First-principles data

r2SCAN meta-GGA run on Ta-Fe compound Ta5Fe [P4/mmm] finished: magnetization M = 0.10 μB/atom
EV93 run on Ga3BP4 [R3m] finished: hole eff. mass (directional harmonic avg.) = 0.260 m_e
LAK run on Ti-Rh compound Ti3Rh [Fm-3m] (remark: not the ground state; doubtful: the cells may be in different spin or electronic states, so their differences needn't come from the stated change) finished: magnetization M = 0.76 μB/atom
rSCAN run on hcp cadmium [P63/mmc], uniaxial [11-20] strain of -2.25%, laterally clamped (remark: doubtful) finished: average Fermi velocity = 12.53 10⁵ m/s
DFT (PBEsol) run on Sc-Co-Pd compound Sc2CoPd [P4/mmm] finished: E_form = -0.64 eV per atom
DFT (PBEsol) run on Ta-Ru-Al compound Ta2RuAl3 [R-3m], at the lattice parameters of Hf2RuAl3 finished: intrinsic resistivity at 300 K = 83.4 μΩ cm
HSE06 hybrid DFT run on ordered Mg0.8Zn0.2Se [R3m], at the lattice parameters of Mg4ZnS5 finished: nearest-neighbor distance averaged over all atoms = 2.422 Å, average distance from the Se site to its 4 nearest neighbors = 2.432 Å
r2SCAN meta-GGA run on CdAs2 [I4122], -1.5% biaxial strain in the (110) plane finished: average volume per atom = 24.9 Å³ per atom